We ran LAK on r²SCAN geometries on an O atom (bonded to 1 In, 1 Ga and 1 Zn; 2.79 Å from the defect) at interstitial H (charge +1; as a hydroxyl; nearest metals Zn at 2.4 Å, In at 2.6 Å, Ga at 2.6 Å, In at 2.8 Å and In at 2.9 Å) in a-InGaZnO₄ (cooling rate 270 K/ps) (remark: such values missed their lab check; a learned potential made the glass) and found that its quadrupole coupling C_Q of ¹⁷O is 5.11 MHz.